DFT results

Calculations on the initial uptake of tetrakis(tert-butoxo)hafnium after the inhibitor butanethiol (100 Pa; a full layer wherever it stays) on uncovered Cu(111) vs. NH2/NH-terminated amorphous Si3N4 (4.3 and 4.3 per nm² respectively) (precursor partial pressure 10 Pa) with transition-state theory on r2SCAN+rVV10 (no better than guessing on published processes) (remark: this method missed its lab check on sticking probabilities; first steps on ideal surfaces, not a film's selectivity; one patch of a glass that a learned potential made; the limits are for a further step that takes 1 s or no time; the slab has a lower form; this approach missed its lab check on selectivity; uptake on Cu(111) is rough) yield a lower limit of log10 r_uptake(Cu(111)) − log10 r_uptake(Si3N4) at 150 °C of -52.2, a lower limit of log10 r_uptake(Cu(111)) − log10 r_uptake(Si3N4) at 250 °C of -42.7, a log10(uptake rate on Cu(111) / uptake rate on Si3N4) at 150 °C, upper limit of -38.0 and a log10(uptake rate on Cu(111) / uptake rate on Si3N4) at 250 °C, upper limit of -31.0.